DFT results

| compound | symmetry | functional | mean atomic volume [A^3/atom] |
|---|---|---|---|
| PtFe6Ni7 | P4/mmm | r2SCAN | 11.5 |
| Pb4HgS3Se2 | I4mm | r2SCAN | 26.8 |
| palladium tin arsenide (Pd₅SnAs₂) | Immm, no. 71 | r2SCAN+rVV10 | 16.7 |
| ordered Cd₀.₇₅Hg₀.₂₅Te | Amm2, no. 38 | PET-OMat-S (machine-learned potential) | 36.5 |